Sn4SiGe3 (Pm, No. 6), neutral silicon-on-germanium antisite (next to 1 Si and 3 Sn), 32-atom supercell | HSE06 | calculated energy separation between the highest filled and lowest empty states 0.105 eV
In4GaN5 (Imm2, No. 44), neutral interstitial hydrogen atom, 30-atom supercell | r2SCAN+D3(BJ)-ATM | calculated energy separation between the highest filled and lowest empty states 0.000 eV
Al2AsSb (Pm, No. 6), neutral aluminum vacancy defect (site 3 of 6), 24-atom supercell | revTPSS | calculated energy separation between the highest filled and lowest empty states 0.000 eV
fischesserite Ag3AuSe2, mercury-on-gold substitution, 1/4 substitution | r2SCAN | calculated energy separation between the highest filled and lowest empty states 0.000 eV
Sr3Mn2O7 (I4/mmm, No. 139), neutral oxygen vacancy defect (site 3 of 3), 48-atom supercell | PBEsol (remark: not the ground state) | calculated energy separation between the highest filled and lowest empty states 0.000 eV
Ta2RuNiSi2 (R3m), neutral Si interstitial, 24-atom cell | SCAN+rVV10 (remark: doubtful: a label or description may not fit the structure that was computed) | calculated energy separation between the highest filled and lowest empty states 0.000 eV
HgGa4Sb4Se (Cm, No. 8), tin-on-antimony substitution (site 4 of 4), 1/12 substitution | PBEsol | calculated energy separation between the highest filled and lowest empty states 0.000 eV
YGaO3 (C2/c, No. 15), nitrogen-on-oxygen substitution (site 1 of 3), 1/24 substitution | PBEsol | calculated energy separation between the highest filled and lowest empty states 0.487 eV
Ga7P4As2Sb (Cm, No. 8) | r2SCAN+rVV10 | calculated energy separation between the highest filled and lowest empty states 0.188 eV
Pb4Se3Te (P4/mmm, No. 123), bismuth-on-tellurium substitution, 1/4 substitution | HSE06 | calculated energy separation between the highest filled and lowest empty states 0.000 eV
Zn7SeTe6 (R3m, No. 160), antimony-on-tellurium substitution (site 4 of 6), 1/18 substitution | PBEsol | calculated energy separation between the highest filled and lowest empty states 0.000 eV
delafossite CuGaO2, molybdenum-on-copper substitution, 25% Mo substitution | LDA (remark: doubtful: the moment doesn't fit the electron count, so bands are partly filled on this k-mesh) | calculated energy separation between the highest filled and lowest empty states 0.000 eV
K2Mo2O7 (P-1, No. 2), fluorine-on-oxygen substitution (site 3 of 7), 1/28 substitution | r2SCAN | calculated energy separation between the highest filled and lowest empty states 1.281 eV
CdZn7S7Se (P3m1, No. 156), antimony-on-selenium substitution, 1/4 substitution | PBEsol+D3 (remark: doubtful: the moment doesn't fit the electron count, so bands are partly filled on this k-mesh) | calculated energy separation between the highest filled and lowest empty states 0.000 eV
SnGe5 (P6_3mc, No. 186), boron-on-germanium substitution (site 3 of 5), 1/40 substitution | HSE06 | calculated energy separation between the highest filled and lowest empty states 0.000 eV
CoSb2-type IrN2, strontium-on-iridium substitution, 1/12 substitution | PBEsol | calculated energy separation between the highest filled and lowest empty states 0.000 eV